Relaxed structures from a DFT study of these cases:
- HfCl4 adsorbed on a full inhibitor layer of acetic acid (bound by AcOH → C2H3O2* + ½ H2; 5.2 per nm²) on bare cubic TaN(100), distorted
- the reaction [C2H3O2]* + HfCl4 → Cl* + [C2H3O2]HfCl3* at a full inhibitor layer of acetic acid (bound by AcOH → C2H3O2* + ½ H2; 5.2 per nm²) on bare cubic TaN(100), distorted
- the reaction HfCl4 → HfCl3* + Cl* at a full inhibitor layer of acetic acid (bound by AcOH → C2H3O2* + ½ H2; 5.2 per nm²) on bare cubic TaN(100), distorted
- HfCl4 adsorbed on a full inhibitor layer of acetic acid (bound by AcOH → C2H3O2* + ½ H2; 5.2 per nm²), less one molecule per cell, on bare cubic TaN(100), distorted

They can include metastable forms and reference structures, such as a clean host or a free molecule. Learned potentials proposed many of the starting structures, and made any amorphous part.

A slab (C16Cl4H24HfN48O16Ta48), relaxed in r2SCAN+rVV10 with the first 32 atoms held:
157
Lattice="12.4087 0 0 0 12.4087 0 0 0 27.5" pbc="T T F"
N 0 0 6
N 3.102 0 6
N 6.204 0 6
N 9.306 0 6
Ta 1.551 1.551 6
Ta 4.653 1.551 6
Ta 7.755 1.551 6
Ta 10.858 1.551 6
N 0 3.102 6
N 3.102 3.102 6
N 6.204 3.102 6
N 9.306 3.102 6
Ta 1.551 4.653 6
Ta 4.653 4.653 6
Ta 7.755 4.653 6
Ta 10.858 4.653 6
N 0 6.204 6
N 3.102 6.204 6
N 6.204 6.204 6
N 9.306 6.204 6
Ta 1.551 7.755 6
Ta 4.653 7.755 6
Ta 7.755 7.755 6
Ta 10.858 7.755 6
N 0 9.306 6
N 3.102 9.306 6
N 6.204 9.306 6
N 9.306 9.306 6
Ta 1.551 10.858 6
Ta 4.653 10.858 6
Ta 7.755 10.858 6
Ta 10.858 10.858 6
Ta 2.932 0.002 8.131
Ta 9.145 0.001 8.128
N 4.662 1.37 8.076
N 10.865 1.38 8.08
N 1.546 1.735 8.077
N 7.75 1.727 8.078
Ta 3.274 3.102 8.131
Ta 9.471 3.106 8.128
N 1.547 4.475 8.078
N 7.749 4.48 8.079
N 4.659 4.836 8.076
N 10.866 4.831 8.079
Ta 2.932 6.207 8.131
Ta 9.145 6.206 8.128
N 4.662 7.575 8.077
N 10.865 7.584 8.08
N 1.546 7.939 8.078
N 7.75 7.931 8.079
Ta 3.274 9.306 8.131
Ta 9.471 9.31 8.128
N 1.547 10.679 8.078
N 7.749 10.684 8.079
N 4.659 11.04 8.077
N 10.867 11.036 8.078
Ta 0.153 0.003 8.275
Ta 6.356 0.001 8.287
Ta 6.053 3.104 8.27
Ta 12.261 3.106 8.287
Ta 0.153 6.208 8.275
Ta 6.356 6.205 8.286
Ta 6.052 9.308 8.273
Ta 12.261 9.31 8.287
N 3.145 0.004 10.3
N 9.353 0.003 10.298
Ta 1.491 1.476 10.296
Ta 7.695 1.461 10.3
Ta 4.715 1.636 10.292
Ta 10.926 1.646 10.302
N 3.064 3.107 10.3
N 9.264 3.105 10.297
Ta 4.718 4.577 10.292
Ta 10.921 4.565 10.3
Ta 1.491 4.741 10.297
Ta 7.693 4.747 10.3
N 3.144 6.208 10.299
N 9.353 6.208 10.298
Ta 1.491 7.679 10.297
Ta 7.695 7.665 10.3
Ta 4.715 7.842 10.295
Ta 10.926 7.85 10.301
N 3.064 9.312 10.301
N 9.264 9.309 10.298
Ta 4.718 10.78 10.296
Ta 10.921 10.77 10.299
Ta 1.492 10.946 10.297
Ta 7.693 10.952 10.3
N 6.08 0.004 10.518
N 12.287 0.004 10.506
N 0.128 3.109 10.521
N 6.329 3.104 10.5
N 6.08 6.209 10.517
N 12.287 6.207 10.506
N 0.129 9.313 10.52
N 6.33 9.308 10.502
O 1.61 1.136 12.388
O 7.809 1.13 12.391
O 4.603 1.979 12.384
O 10.795 1.98 12.393
O 4.604 4.236 12.382
O 10.792 4.235 12.391
O 1.615 5.081 12.388
O 7.807 5.079 12.391
O 1.614 7.337 12.388
O 7.81 7.334 12.391
O 4.607 8.184 12.387
O 10.803 8.184 12.393
O 4.609 10.44 12.387
O 10.8 10.439 12.392
O 1.609 11.289 12.39
O 7.808 11.283 12.392
C 1.685 0.008 12.964
C 7.87 0.002 12.97
C 4.529 3.108 12.956
C 10.71 3.108 12.967
C 1.7 6.208 12.962
C 7.872 6.207 12.97
C 4.545 9.312 12.964
C 10.728 9.311 12.968
C 1.935 0.011 14.44
C 4.282 3.108 14.431
C 10.433 3.11 14.438
C 1.981 6.21 14.432
C 8.089 6.207 14.45
C 4.33 9.31 14.445
C 10.483 9.311 14.445
C 8.082 0.004 14.451
H 3.019 0.041 14.586
H 9.162 0.022 14.625
H 3.203 3.021 14.586
H 9.345 3.116 14.562
H 9.169 6.227 14.619
H 3.067 6.254 14.554
H 3.25 9.279 14.617
H 9.4 9.3 14.593
H 1.504 0.898 14.902
H 7.649 0.895 14.9
H 10.826 2.21 14.907
H 4.763 2.253 14.903
H 4.617 4.048 14.866
H 10.835 4.006 14.906
H 1.621 5.295 14.898
H 7.688 5.3 14.899
H 1.551 7.09 14.906
H 7.652 7.095 14.903
H 4.772 8.424 14.896
H 10.901 8.418 14.904
H 4.723 10.22 14.893
H 10.883 10.214 14.902
H 1.551 11.511 14.899
H 7.676 11.508 14.899
Cl 7.215 3.079 16.917
Cl 5.068 6.2 16.916
Cl 3.546 2.867 17.919
Hf 5.458 4.17 17.968
Cl 6.041 4.57 20.163

A slab (C16Cl4H24HfN48O16Ta48), relaxed in r2SCAN+rVV10 with the first 32 atoms held:
157
Lattice="12.4087 0 0 0 12.4087 0 0 0 27.5" pbc="T T F"
N 0 0 6
N 3.102 0 6
N 6.204 0 6
N 9.306 0 6
Ta 1.551 1.551 6
Ta 4.653 1.551 6
Ta 7.755 1.551 6
Ta 10.858 1.551 6
N 0 3.102 6
N 3.102 3.102 6
N 6.204 3.102 6
N 9.306 3.102 6
Ta 1.551 4.653 6
Ta 4.653 4.653 6
Ta 7.755 4.653 6
Ta 10.858 4.653 6
N 0 6.204 6
N 3.102 6.204 6
N 6.204 6.204 6
N 9.306 6.204 6
Ta 1.551 7.755 6
Ta 4.653 7.755 6
Ta 7.755 7.755 6
Ta 10.858 7.755 6
N 0 9.306 6
N 3.102 9.306 6
N 6.204 9.306 6
N 9.306 9.306 6
Ta 1.551 10.858 6
Ta 4.653 10.858 6
Ta 7.755 10.858 6
Ta 10.858 10.858 6
Ta 2.933 0.001 8.13
Ta 9.138 0 8.13
N 4.657 1.373 8.078
N 10.862 1.374 8.078
N 1.543 1.73 8.078
N 7.747 1.729 8.078
Ta 3.267 3.103 8.13
Ta 9.471 3.102 8.13
N 1.543 4.476 8.078
N 7.747 4.476 8.076
N 4.657 4.832 8.077
N 10.862 4.832 8.078
Ta 2.932 6.205 8.129
Ta 9.138 6.205 8.13
N 4.657 7.578 8.077
N 10.861 7.579 8.078
N 1.542 7.934 8.078
N 7.747 7.934 8.077
Ta 3.266 9.307 8.13
Ta 9.471 9.308 8.13
N 1.542 10.68 8.078
N 7.747 10.68 8.077
N 4.657 11.037 8.077
N 10.862 11.036 8.078
Ta 0.15 0.001 8.28
Ta 6.354 0.001 8.28
Ta 6.05 3.103 8.279
Ta 12.254 3.103 8.281
Ta 0.149 6.205 8.281
Ta 6.354 6.205 8.278
Ta 6.049 9.307 8.279
Ta 12.254 9.307 8.281
N 3.139 0.001 10.3
N 9.344 0.002 10.3
Ta 1.483 1.467 10.298
Ta 7.688 1.465 10.298
Ta 4.711 1.639 10.298
Ta 10.916 1.64 10.3
N 3.056 3.104 10.3
N 9.259 3.103 10.297
Ta 4.711 4.567 10.297
Ta 10.915 4.569 10.298
Ta 1.483 4.74 10.299
Ta 7.688 4.741 10.294
N 3.139 6.205 10.298
N 9.344 6.206 10.298
Ta 1.483 7.671 10.299
Ta 7.687 7.671 10.295
Ta 4.71 7.843 10.297
Ta 10.915 7.844 10.298
N 3.055 9.308 10.3
N 9.259 9.308 10.299
Ta 4.71 10.772 10.297
Ta 10.914 10.772 10.299
Ta 1.483 10.945 10.298
Ta 7.688 10.946 10.297
N 6.073 0.002 10.511
N 12.279 0.001 10.511
N 0.119 3.105 10.515
N 6.324 3.103 10.509
N 6.074 6.206 10.509
N 12.279 6.206 10.512
N 0.118 9.308 10.514
N 6.323 9.308 10.509
O 1.6 1.129 12.39
O 7.8 1.128 12.39
O 4.597 1.976 12.389
O 10.79 1.979 12.391
O 4.598 4.231 12.388
O 10.788 4.234 12.389
O 1.61 5.077 12.389
O 7.805 5.077 12.384
O 1.61 7.333 12.39
O 7.804 7.334 12.386
O 4.598 8.18 12.388
O 10.794 8.18 12.391
O 4.598 10.435 12.388
O 10.795 10.435 12.392
O 1.6 11.282 12.39
O 7.8 11.281 12.389
C 1.669 0.001 12.966
C 7.862 0 12.967
C 4.53 3.103 12.966
C 10.706 3.107 12.965
C 1.695 6.205 12.965
C 7.879 6.205 12.959
C 4.534 9.307 12.966
C 10.723 9.307 12.967
C 1.905 0.001 14.444
C 8.075 0.003 14.448
C 4.302 3.104 14.445
C 10.432 3.105 14.436
C 1.976 6.202 14.434
C 8.125 6.208 14.434
C 4.315 9.308 14.446
C 10.483 9.304 14.445
H 2.988 0.007 14.599
H 9.153 0.065 14.622
H 9.348 3.025 14.563
H 3.22 3.092 14.605
H 3.063 6.163 14.555
H 9.199 6.343 14.592
H 9.401 9.25 14.599
H 3.234 9.332 14.614
H 1.488 0.897 14.9
H 7.608 0.876 14.9
H 4.728 2.212 14.901
H 10.892 2.242 14.913
H 4.706 4.006 14.898
H 10.765 4.033 14.896
H 1.55 5.319 14.907
H 7.829 5.253 14.866
H 7.607 7.04 14.907
H 1.611 7.114 14.901
H 4.712 8.401 14.896
H 10.935 8.429 14.906
H 4.751 10.197 14.898
H 10.85 10.222 14.898
H 1.497 11.509 14.899
H 7.705 11.492 14.894
Cl 7.335 3.115 16.905
Cl 5.177 6.228 16.903
Cl 8.84 6.451 17.927
Hf 6.932 5.141 17.961
Cl 6.337 4.732 20.151

A slab (C16H24N48O16Ta48), relaxed in r2SCAN+rVV10 with the first 32 atoms held:
152
Lattice="12.4087 0 0 0 12.4087 0 0 0 22.5" pbc="T T F"
N 0 0 6
N 3.102 0 6
N 6.204 0 6
N 9.306 0 6
Ta 1.551 1.551 6
Ta 4.653 1.551 6
Ta 7.755 1.551 6
Ta 10.858 1.551 6
N 0 3.102 6
N 3.102 3.102 6
N 6.204 3.102 6
N 9.306 3.102 6
Ta 1.551 4.653 6
Ta 4.653 4.653 6
Ta 7.755 4.653 6
Ta 10.858 4.653 6
N 0 6.204 6
N 3.102 6.204 6
N 6.204 6.204 6
N 9.306 6.204 6
Ta 1.551 7.755 6
Ta 4.653 7.755 6
Ta 7.755 7.755 6
Ta 10.858 7.755 6
N 0 9.306 6
N 3.102 9.306 6
N 6.204 9.306 6
N 9.306 9.306 6
Ta 1.551 10.858 6
Ta 4.653 10.858 6
Ta 7.755 10.858 6
Ta 10.858 10.858 6
Ta 2.932 0.001 8.131
Ta 9.139 0.001 8.131
N 4.659 1.373 8.078
N 10.864 1.374 8.077
N 1.545 1.731 8.076
N 7.749 1.73 8.078
Ta 3.271 3.103 8.131
Ta 9.473 3.102 8.131
N 1.545 4.475 8.078
N 7.75 4.476 8.077
N 4.659 4.833 8.077
N 10.863 4.831 8.078
Ta 2.932 6.205 8.131
Ta 9.139 6.205 8.131
N 4.659 7.577 8.078
N 10.864 7.578 8.077
N 1.545 7.935 8.076
N 7.749 7.934 8.078
Ta 3.271 9.307 8.131
Ta 9.473 9.306 8.131
N 1.545 10.679 8.078
N 7.75 10.681 8.077
N 4.659 11.038 8.076
N 10.863 11.036 8.078
Ta 0.152 0.001 8.277
Ta 6.355 0.001 8.281
Ta 6.052 3.103 8.277
Ta 12.257 3.103 8.281
Ta 0.151 6.205 8.277
Ta 6.355 6.205 8.281
Ta 6.052 9.307 8.277
Ta 12.257 9.307 8.28
N 3.143 0.001 10.302
N 9.349 0.002 10.301
Ta 1.489 1.467 10.294
Ta 7.691 1.466 10.297
Ta 4.715 1.636 10.295
Ta 10.918 1.64 10.295
N 3.06 3.103 10.302
N 9.262 3.104 10.301
Ta 4.713 4.567 10.295
Ta 10.919 4.567 10.296
Ta 1.488 4.739 10.295
Ta 7.693 4.745 10.296
N 3.143 6.205 10.302
N 9.349 6.206 10.301
Ta 1.489 7.671 10.294
Ta 7.691 7.671 10.297
Ta 4.715 7.841 10.295
Ta 10.917 7.844 10.295
N 3.059 9.307 10.302
N 9.261 9.309 10.301
Ta 4.712 10.772 10.294
Ta 10.919 10.771 10.296
Ta 1.488 10.944 10.295
Ta 7.693 10.949 10.295
N 6.079 0.001 10.513
N 12.284 0.001 10.508
N 0.122 3.103 10.513
N 6.327 3.105 10.507
N 6.079 6.205 10.513
N 12.284 6.206 10.508
N 0.122 9.308 10.513
N 6.327 9.309 10.507
O 1.603 1.129 12.392
O 7.808 1.131 12.393
O 4.599 1.974 12.392
O 10.801 1.975 12.393
O 4.598 4.231 12.392
O 10.802 4.232 12.393
O 1.602 5.077 12.392
O 7.809 5.079 12.393
O 1.603 7.334 12.391
O 7.809 7.336 12.393
O 4.601 8.179 12.392
O 10.801 8.18 12.393
O 4.599 10.435 12.392
O 10.801 10.436 12.393
O 1.602 11.281 12.392
O 7.809 11.283 12.393
C 1.672 0.001 12.964
C 7.877 0.003 12.966
C 4.526 3.102 12.964
C 10.732 3.103 12.966
C 1.673 6.206 12.964
C 7.88 6.207 12.966
C 4.53 9.307 12.965
C 10.731 9.308 12.966
C 1.908 0 14.444
C 8.113 0.004 14.446
C 4.28 3.103 14.442
C 10.493 3.103 14.445
C 1.911 6.206 14.444
C 8.121 6.207 14.445
C 4.294 9.307 14.444
C 10.491 9.308 14.445
H 9.195 0.025 14.6
H 3.196 3.123 14.589
H 9.41 3.1 14.598
H 2.994 6.195 14.597
H 9.204 6.207 14.595
H 3.211 9.314 14.599
H 9.408 9.3 14.596
H 2.99 12.387 14.598
H 1.512 0.906 14.898
H 7.684 0.894 14.902
H 4.673 2.197 14.899
H 10.908 2.206 14.901
H 4.705 3.993 14.902
H 10.903 4.002 14.901
H 1.49 5.312 14.901
H 7.71 5.309 14.902
H 1.508 7.109 14.898
H 7.711 7.106 14.902
H 4.702 8.407 14.899
H 10.908 8.412 14.902
H 4.712 10.203 14.9
H 10.896 10.209 14.9
H 1.479 11.519 14.9
H 7.717 11.507 14.9

A slab (C16Cl4H24HfN48O16Ta48), relaxed in r2SCAN+rVV10 with the first 32 atoms held:
157
Lattice="12.4087 0 0 0 12.4087 0 0 0 27.5" pbc="T T F"
N 0 0 6
N 3.102 0 6
N 6.204 0 6
N 9.306 0 6
Ta 1.551 1.551 6
Ta 4.653 1.551 6
Ta 7.755 1.551 6
Ta 10.858 1.551 6
N 0 3.102 6
N 3.102 3.102 6
N 6.204 3.102 6
N 9.306 3.102 6
Ta 1.551 4.653 6
Ta 4.653 4.653 6
Ta 7.755 4.653 6
Ta 10.858 4.653 6
N 0 6.204 6
N 3.102 6.204 6
N 6.204 6.204 6
N 9.306 6.204 6
Ta 1.551 7.755 6
Ta 4.653 7.755 6
Ta 7.755 7.755 6
Ta 10.858 7.755 6
N 0 9.306 6
N 3.102 9.306 6
N 6.204 9.306 6
N 9.306 9.306 6
Ta 1.551 10.858 6
Ta 4.653 10.858 6
Ta 7.755 10.858 6
Ta 10.858 10.858 6
Ta 9.135 0.029 8.122
N 10.876 1.372 8.068
N 1.562 1.743 8.058
Ta 3.289 3.146 8.143
Ta 6.05 3.106 8.124
Ta 9.41 3.077 8.13
N 1.533 4.438 8.062
N 7.771 4.542 8.144
N 10.862 4.798 8.075
N 4.715 4.857 8.058
Ta 2.967 6.164 8.149
Ta 9.182 6.255 8.147
N 4.691 7.54 8.076
N 10.935 7.575 8.06
N 1.575 7.914 8.081
N 7.701 7.907 8.053
Ta 9.445 9.242 8.113
Ta 3.307 9.275 8.123
N 1.568 10.648 8.067
N 7.753 10.726 8.114
N 4.632 11.04 8.111
N 10.841 10.99 8.082
N 4.613 1.405 8.152
N 7.728 1.692 8.161
Ta 6.035 9.314 8.211
Ta 0.169 12.392 8.235
Ta 2.921 12.401 8.15
Ta 6.302 0.035 8.334
Ta 12.261 3.084 8.288
Ta 0.193 6.18 8.253
Ta 12.281 9.294 8.292
Ta 6.37 6.192 8.416
N 9.339 0.038 10.244
N 6.22 3.07 10.222
Ta 1.52 1.476 10.28
Ta 10.941 1.645 10.281
N 3.129 3.024 10.266
N 9.284 3.088 10.284
Ta 10.961 4.524 10.292
Ta 4.666 4.578 10.259
Ta 1.52 4.718 10.276
N 3.162 6.214 10.347
N 9.382 6.165 10.313
Ta 1.509 7.651 10.293
Ta 7.722 7.721 10.291
Ta 4.754 7.769 10.288
Ta 10.928 7.831 10.275
N 3.126 9.33 10.256
N 9.255 9.354 10.252
Ta 10.953 10.709 10.285
Ta 1.52 10.926 10.292
Ta 4.764 10.909 10.339
Ta 4.805 1.423 10.359
N 6.283 9.338 10.421
Ta 7.655 11 10.386
N 3.15 12.395 10.37
N 12.288 12.387 10.44
N 0.169 3.089 10.502
N 12.306 6.185 10.46
N 0.167 9.278 10.501
Ta 7.763 4.844 10.628
Ta 7.707 1.421 10.721
N 6.119 6.194 10.68
N 6.051 12.367 11.444
O 4.497 4.153 12.321
O 1.463 1.148 12.354
O 10.884 1.976 12.371
O 10.85 4.223 12.376
O 1.537 5.033 12.369
O 1.498 7.286 12.403
O 7.846 7.826 12.357
O 10.879 8.116 12.361
O 4.535 8.183 12.363
O 10.987 10.36 12.391
O 8.209 10.912 12.387
O 1.42 11.305 12.387
O 4.586 1.913 12.512
O 4.473 10.427 12.482
O 8.47 0.698 12.631
Cl 7.458 3.15 12.597
O 8.147 5.636 12.612
C 1.212 0.033 12.915
C 4.323 3.1 12.978
C 10.779 3.096 12.958
C 1.42 6.148 12.961
C 4.222 9.236 12.96
C 11.061 9.227 12.951
C 8.602 11.925 13.048
C 8.075 6.803 13.069
Hf 5.443 12.269 13.502
H 2.402 9.286 13.94
H 11.865 0.259 13.955
C 0.503 0.102 14.222
C 3.446 9.108 14.22
H 2.696 2.899 14.262
C 3.735 3.235 14.336
C 10.566 3.085 14.436
C 1.101 6.103 14.422
H 0.117 8.9 14.396
C 11.462 9.155 14.389
C 9.211 11.729 14.394
H 10.233 12.098 14.363
H 0.009 6.092 14.5
C 8.277 6.989 14.538
H 3.765 4.28 14.633
H 3.553 8.095 14.6
H 9.877 2.282 14.696
H 9.189 10.682 14.672
H 0.838 0.96 14.797
H 10.167 4.042 14.765
H 9.278 6.638 14.796
H 8.149 8.032 14.817
Cl 6.36 10.453 14.779
H 0.615 11.594 14.792
Cl 3.437 12.386 14.77
H 11.522 2.9 14.932
H 1.481 5.19 14.873
H 1.472 6.982 14.943
H 10.926 8.356 14.898
H 11.325 10.1 14.901
Cl 6.516 1.338 15.032
H 3.727 9.847 14.961
H 4.239 2.602 15.06
H 7.567 6.362 15.08
H 8.657 12.319 15.122

A slab (C16Cl4H24HfN48O16Ta48), relaxed in r2SCAN+rVV10 with the first 32 atoms held:
157
Lattice="12.4087 0 0 0 12.4087 0 0 0 27.5" pbc="T T F"
N 0 0 6
N 3.102 0 6
N 6.204 0 6
N 9.306 0 6
Ta 1.551 1.551 6
Ta 4.653 1.551 6
Ta 7.755 1.551 6
Ta 10.858 1.551 6
N 0 3.102 6
N 3.102 3.102 6
N 6.204 3.102 6
N 9.306 3.102 6
Ta 1.551 4.653 6
Ta 4.653 4.653 6
Ta 7.755 4.653 6
Ta 10.858 4.653 6
N 0 6.204 6
N 3.102 6.204 6
N 6.204 6.204 6
N 9.306 6.204 6
Ta 1.551 7.755 6
Ta 4.653 7.755 6
Ta 7.755 7.755 6
Ta 10.858 7.755 6
N 0 9.306 6
N 3.102 9.306 6
N 6.204 9.306 6
N 9.306 9.306 6
Ta 1.551 10.858 6
Ta 4.653 10.858 6
Ta 7.755 10.858 6
Ta 10.858 10.858 6
Ta 9.127 0.024 8.119
N 10.867 1.372 8.066
N 1.556 1.745 8.056
Ta 6.045 3.106 8.123
Ta 9.408 3.082 8.13
Ta 3.283 3.15 8.144
N 1.528 4.442 8.061
N 7.763 4.542 8.146
N 10.857 4.805 8.071
N 4.715 4.86 8.055
Ta 9.172 6.256 8.144
N 4.685 7.545 8.077
N 10.927 7.576 8.054
N 1.569 7.917 8.078
N 7.699 7.915 8.053
Ta 9.441 9.248 8.117
Ta 3.299 9.279 8.123
N 1.562 10.653 8.07
N 7.746 10.725 8.117
N 4.624 11.042 8.109
N 10.838 10.995 8.084
N 4.608 1.407 8.153
N 7.726 1.692 8.169
Ta 0.189 6.184 8.249
Ta 2.965 6.168 8.152
Ta 6.031 9.318 8.211
Ta 0.161 12.395 8.239
Ta 2.916 12.405 8.15
Ta 6.296 0.034 8.336
Ta 12.253 3.087 8.281
Ta 12.274 9.298 8.289
Ta 6.368 6.201 8.411
N 9.33 0.038 10.238
N 6.204 3.076 10.219
Ta 1.509 1.476 10.28
Ta 10.928 1.646 10.278
N 3.115 3.022 10.268
N 9.274 3.095 10.286
Ta 10.952 4.531 10.285
Ta 4.643 4.572 10.256
Ta 1.51 4.718 10.275
N 9.371 6.168 10.31
Ta 1.502 7.649 10.291
Ta 7.713 7.731 10.292
Ta 4.746 7.768 10.289
Ta 10.913 7.827 10.266
N 3.114 9.333 10.254
N 9.244 9.361 10.257
Ta 10.947 10.708 10.288
Ta 1.504 10.931 10.298
Ta 4.751 10.906 10.337
Ta 4.793 1.423 10.364
N 3.154 6.216 10.351
N 6.275 9.344 10.425
Ta 7.647 11.013 10.397
N 3.138 12.395 10.372
N 12.274 12.39 10.444
N 0.155 3.091 10.495
N 12.297 6.187 10.453
N 0.155 9.274 10.498
Ta 7.755 4.853 10.627
Ta 7.694 1.439 10.704
N 6.107 6.191 10.675
N 6.045 12.369 11.444
O 4.483 4.152 12.318
O 10.849 8.088 12.347
O 1.451 1.162 12.353
O 10.892 1.992 12.372
O 10.858 4.239 12.366
O 1.53 5.03 12.368
O 1.486 7.283 12.398
O 7.825 7.83 12.363
O 4.513 8.179 12.364
O 10.969 10.331 12.392
O 8.2 10.961 12.415
O 1.396 11.319 12.397
O 4.582 1.911 12.509
O 4.448 10.422 12.479
O 8.488 0.749 12.593
Cl 7.433 3.164 12.596
O 8.136 5.64 12.606
C 1.196 0.051 12.92
C 4.336 3.097 12.981
C 10.811 3.114 12.955
C 1.422 6.147 12.959
C 4.185 9.229 12.954
C 10.982 9.197 12.953
C 8.61 11.991 13.044
C 8.044 6.802 13.071
Hf 5.443 12.22 13.498
H 2.341 9.261 13.897
H 11.861 0.316 13.994
C 0.502 0.136 14.236
C 3.384 9.107 14.199
H 10.322 11.719 14.208
H 2.754 2.925 14.326
C 10.672 3.128 14.442
C 3.802 3.237 14.362
C 1.138 6.098 14.428
C 11.157 9.12 14.438
C 9.254 11.822 14.377
H 0.067 5.893 14.532
C 8.214 6.971 14.547
H 3.499 8.101 14.595
H 3.868 4.279 14.663
H 11.695 8.21 14.69
H 0.863 0.989 14.803
H 10.148 2.238 14.78
H 10.138 4.023 14.753
H 9.262 6.788 14.793
H 11.678 9.993 14.818
Cl 6.325 10.378 14.774
H 0.613 11.631 14.811
Cl 3.443 12.396 14.769
H 11.672 3.139 14.886
H 1.676 5.277 14.896
H 1.369 7.043 14.913
H 7.926 7.974 14.854
H 10.174 9.074 14.909
H 3.64 9.86 14.935
H 8.883 10.925 14.861
H 9.058 0.283 14.996
Cl 6.555 1.265 15.016
H 4.319 2.588 15.063
H 7.62 6.22 15.068

A slab (C16Cl4H24HfN48O16Ta48), relaxed in r2SCAN+rVV10 with the first 32 atoms held:
157
Lattice="12.4087 0 0 0 12.4087 0 0 0 27.5" pbc="T T F"
N 0 0 6
N 3.102 0 6
N 6.204 0 6
N 9.306 0 6
Ta 1.551 1.551 6
Ta 4.653 1.551 6
Ta 7.755 1.551 6
Ta 10.858 1.551 6
N 0 3.102 6
N 3.102 3.102 6
N 6.204 3.102 6
N 9.306 3.102 6
Ta 1.551 4.653 6
Ta 4.653 4.653 6
Ta 7.755 4.653 6
Ta 10.858 4.653 6
N 0 6.204 6
N 3.102 6.204 6
N 6.204 6.204 6
N 9.306 6.204 6
Ta 1.551 7.755 6
Ta 4.653 7.755 6
Ta 7.755 7.755 6
Ta 10.858 7.755 6
N 0 9.306 6
N 3.102 9.306 6
N 6.204 9.306 6
N 9.306 9.306 6
Ta 1.551 10.858 6
Ta 4.653 10.858 6
Ta 7.755 10.858 6
Ta 10.858 10.858 6
Ta 2.924 0.017 8.12
Ta 9.129 0.013 8.127
N 4.666 1.38 8.08
N 10.861 1.374 8.073
N 1.518 1.739 8.072
N 7.731 1.734 8.078
Ta 9.463 3.101 8.139
N 1.53 4.467 8.079
N 7.747 4.469 8.119
N 4.646 4.82 8.086
N 10.85 4.831 8.072
Ta 2.918 6.19 8.119
Ta 9.129 6.197 8.139
N 4.646 7.57 8.073
N 10.844 7.579 8.078
N 1.546 7.932 8.077
N 7.749 7.935 8.071
Ta 3.269 9.304 8.128
Ta 9.47 9.316 8.128
N 1.547 10.683 8.074
N 7.747 10.68 8.075
N 4.644 11.039 8.079
N 10.857 11.041 8.068
Ta 3.257 3.09 8.17
Ta 0.146 0 8.263
Ta 6.055 3.103 8.317
Ta 12.24 3.106 8.28
Ta 0.141 6.204 8.262
Ta 6.351 6.201 8.267
Ta 6.045 9.306 8.277
Ta 12.251 9.306 8.269
Ta 6.352 12.406 8.263
Ta 1.493 1.486 10.291
Ta 7.702 1.46 10.299
Ta 4.681 1.601 10.296
Ta 10.911 1.638 10.298
N 9.229 3.093 10.323
Ta 10.879 4.55 10.301
Ta 4.683 4.624 10.28
Ta 1.459 4.749 10.303
Ta 7.622 4.705 10.309
N 3.119 6.229 10.284
N 9.312 6.167 10.316
Ta 1.475 7.677 10.29
Ta 7.694 7.66 10.279
Ta 4.707 7.856 10.294
Ta 10.927 7.865 10.297
N 3.055 9.314 10.292
N 9.262 9.299 10.303
Ta 4.723 10.782 10.3
Ta 10.912 10.77 10.283
Ta 7.697 10.916 10.288
Ta 1.494 10.958 10.289
N 3.135 12.389 10.285
N 9.35 12.401 10.281
N 3.066 3.116 10.366
N 12.283 0.011 10.477
N 0.113 3.109 10.495
N 6.086 6.233 10.488
N 12.251 6.205 10.475
N 0.128 9.323 10.486
N 6.325 9.301 10.509
N 6.105 12.395 10.486
N 6.246 3.084 10.591
O 1.527 1.147 12.373
O 7.942 1.067 12.361
O 4.517 1.378 12.375
O 10.896 1.957 12.393
O 10.868 4.207 12.391
O 1.457 5.106 12.381
O 1.539 7.355 12.379
O 7.94 7.362 12.357
O 4.558 8.191 12.363
O 10.941 8.224 12.386
O 4.577 10.441 12.384
O 10.894 10.473 12.383
O 7.881 11.227 12.364
O 1.541 11.302 12.393
O 7.656 5.147 12.669
Cl 4.436 4.88 12.785
C 8.086 12.35 12.924
C 1.485 0.027 12.963
C 10.998 3.084 12.971
C 1.499 6.23 12.969
C 8.183 6.31 12.988
C 4.451 9.308 12.95
C 11.019 9.351 12.962
C 5.135 1.543 13.447
O 5.99 2.473 13.618
H 10.162 6.278 13.577
C 9.193 6.381 14.076
H 4.198 12.232 14.275
C 8.589 12.343 14.33
H 9.682 12.363 14.259
C 1.304 0.053 14.449
H 0.058 3.075 14.449
C 11.372 3.091 14.415
Hf 6.273 4.322 14.409
C 4.096 9.297 14.401
C 11.341 9.371 14.422
C 1.501 6.214 14.463
H 9.142 7.359 14.545
H 3.071 9.67 14.484
H 12.393 9.66 14.507
H 0.227 0.054 14.642
C 4.878 0.612 14.582
H 2.302 5.562 14.817
H 9.086 5.587 14.805
H 0.556 5.787 14.808
H 4.161 8.292 14.806
H 8.292 11.432 14.845
H 5.828 0.183 14.908
H 8.272 0.83 14.861
H 1.727 0.962 14.873
H 10.991 2.208 14.923
H 11.017 3.992 14.908
H 1.621 7.216 14.864
H 11.209 8.392 14.874
H 10.747 10.123 14.939
H 1.733 11.578 14.917
H 4.745 9.973 14.957
Cl 6.275 6.584 15.219
H 4.485 1.183 15.426
Cl 8.143 3.461 15.617
Cl 4.604 3.8 16.027
